DFT results

When Al<sub>2</sub>B<sub>2</sub>AsP<sub>3</sub> in Pm is calculated with r2SCAN-L, the formation energy is -0.3 eV/atom.
We ran r²SCAN on Pd<sub>3</sub>Mg<sub>2</sub>Sb in P-3m1 ((0001)-plane biaxial strain: -1.2%) and found that its unit-cell edge length a is 4.492 Å, its unit-cell edge length c is 5.604 Å, its crystallographic density D<sub>x</sub> is 8.304 g/cm^3, its mean nearest-neighbour distance is 2.748 Å, its distance from magnesium to the closest atom in its first coordination shell is 2.744 Å and its maximum first-shell bond length around magnesium is 3.217 Å.
When AlCuSeTe in Cc is calculated with r²SCAN, the hole effective mass m<sub>h</sub>* harmonically averaged over directions is 0.356 m_e.
We ran HSE06 on Mg3Ir2PtIn3 in P-62m and found that its formation energy is -0.5 eV/atom.
When ordered Sn<sub>0.125</sub>Ge<sub>0.25</sub>Si<sub>0.625</sub> in Pmm2 ((100)-plane biaxial strain: -1.2%) is calculated with OFR2, the average volume per atom is 22 Å^3/atom.
We ran DD-PBE0 on Al<sub>3</sub>GaBP<sub>5</sub> in R3m ((0001)-plane biaxial strain: +1%) and found that its computed band gap is 1.5 eV.
When ordered Mg<sub>0.5</sub>Cd<sub>0.25</sub>Zn<sub>0.25</sub>Se in Cm is calculated with r²SCAN, the hole effective mass m<sub>h</sub>* harmonically averaged over directions is 0.456 m_e.
When KGaPH in P3m1 is calculated with LDA, the average volume per atom is 19 Å^3/atom.
We ran MS1 on MgAu2Sn in P4/mmm and found that its density of states within about 0.2 eV of the Fermi energy is 0.303 states/eV per atom.
Experiment gives unstrained TaC (Fm-3m) a resistivity of 25 μΩ cm (298 K). We ran GGA-PBEsol on rocksalt TaC ((110)-plane biaxial strain: -0.8%) and found that its electrical resistivity at 300 K is 14 μΩ cm.
When TiCdLiNaO<sub>4</sub> in I-4 ((001)-plane biaxial strain: +3%) is calculated with HSE06, the computed band gap is 4.4 eV.
We ran r2SCAN+D3(BJ)-ATM on Sc<sub>2</sub>Te in P6<sub>3</sub>mc and found that its average volume per atom is 26 Å^3/atom.
When CdO (Fm-3m) is measured, the optical gap is 2.5 eV. When CdO in I4/m is calculated with HSE06, the computed band gap is 1.6 eV.
We ran LDA+SOC on Mg<sub>3</sub>STe<sub>2</sub> in P-3m1 ((10-10)-plane biaxial strain: -1%) and found that its ΔE vs. the undeformed cell is 1.709 meV atom⁻¹ and its mean in-plane stress σ<sub>∥</sub> (positive = tensile) is -1.240 GPa.
When RbBrF in I4/mmm is calculated with GGA-PBEsol, the Debye temperature Θ<sub>D</sub> from the average sound velocity is 166.4 K.
We ran GGA-PBEsol on Ag<sub>2</sub>AuMg<sub>3</sub> in P4/mmm and found that its electrical resistivity at 300 K is 5 μΩ cm.
When KClF<sub>6</sub> in R-3 is calculated with PET-MAD-S 1.6 (machine-learned potential), the average volume per atom is 14 Å^3/atom.
We ran PET-OMat-S (machine-learned potential) on Ga<sub>3</sub>Ru<sub>4</sub>Mn in R-3m (remark: not the ground state) and found that its lowest zone-center optical phonon frequency (negative if imaginary) is 109.5 1/cm.
When MoMgN<sub>2</sub> in P6<sub>3</sub>/mmc (uniaxial strain ε = -2% along [0001]) is calculated with r²SCAN, the ΔE vs. the undeformed cell is 6.782 meV atom⁻¹ and the σ (uniaxial, tension positive) is -11.03 GPa.
When Ru<sub>3</sub>Nb in P6<sub>3</sub>/mmc (same cell size and shape as VRu<sub>3</sub>) is calculated with SevenNet-l3i5 (machine-learned potential) (remark: without LO-TO splitting), the top zone-centre optical mode is 260 1/cm.
We ran HSE06 on GaBAsSb in Pmm2 (remark: doubtful: it includes the strain energy of another functional's geometry) and found that its formation energy is 0.1 eV/atom.
When PbCsBr<sub>3</sub> in I4/mcm ((110)-plane biaxial strain: -0.8%) is calculated with GGA-PBEsol (remark: without LO-TO splitting), the top zone-centre optical mode is 159 1/cm.
When SnCuS<sub>3</sub> in R-3 (uniaxial strain ε = -1.5% along [0001]) is calculated with r2SCAN+D3(BJ) (remark: without LO-TO splitting), the top zone-centre optical mode is 351 1/cm.
When AsO in P-1 is calculated with rVV10, the crystallographic density D<sub>x</sub> is 4.735 g/cm^3, the mean nearest-neighbour distance is 1.901 Å and the mean nearest-neighbour (NN) distance of oxygen for a coordination number of 2 is 1.901 Å.
We ran PET-OMat-S (machine-learned potential) on Ag2In2Se3S in Pm (+2% uniaxial strain along [010], other dimensions held) and found that its ΔE vs. the undeformed cell is 2.255 meV atom⁻¹ and its σ (uniaxial, tension positive) is 1.274 GPa.
We ran rVV10 on Pb2Sb2STe4 in R3m and found that its elastic stiffness coefficient c<sub>33</sub> is 42.75 GPa, its elastic stiffness coefficient c<sub>44</sub> is 4.42 GPa, its ν (Hill average) is 0.375 and its hole effective mass m<sub>h</sub>* harmonically averaged over directions is 0.294 m_e.
We ran MACE-MPA-0 (machine-learned potential) on Cd<sub>4</sub>SnS<sub>2</sub>Te<sub>3</sub> in R3m (remark: without LO-TO splitting) and found that its top zone-centre optical mode is 217 1/cm.
We ran GGA-PBEsol on BaZnOS in P63mc and found that its lowest zone-center optical phonon frequency (negative if imaginary) is 50.04 1/cm, its average high-frequency dielectric constant is 5.148, its polarization-averaged long-wavelength refractive index is 2.269 and its birefringence Δn (n<sub>e</sub> − n<sub>o</sub>) is -0.243.
When HgSr<sub>2</sub>P<sub>2</sub> in I4/mmm is calculated with r2SCAN0, the computed smallest valence-to-conduction band gap at the same k-point is 2.583 eV.
We ran rVV10 on VOBr in Pmmn (remark: doubtful: two programs disagree under rVV10) and found that its largest local magnetic moment (spin contribution) is 1.620 μB.
When Cd<sub>3</sub>PbSe<sub>2</sub>S<sub>2</sub> in C2 ([001], [010] shear strain component = +4.5%) is calculated with r²SCAN, the lowest zone-center optical phonon frequency (negative if imaginary) is 35.76 1/cm.
When Y<sub>3</sub>Ge<sub>2</sub> in R-3m is calculated with rVV10, the average volume per atom is 29 Å^3/atom.